DFT results

MnNi2Bi3S6 (C2/m, no. 12) | MACE-MPA-0 (machine-learned potential) | modulus of rigidity (Hill average) 16.54 GPa | modulus of elasticity (Hill average) 46.08 GPa | Poisson's ratio ν_H in the Hill approximation 0.393 | longitudinal acoustic velocity (polycrystalline average) 3.833 km s⁻¹ | transverse elastic wave velocity in the polycrystal 1.608 km s⁻¹ | Debye temperature Θ_D from the average sound velocity 194.9 K
K2Au4AsP (C2), I-4 order | HSE | calculated VBM–CBM gap 0.97 eV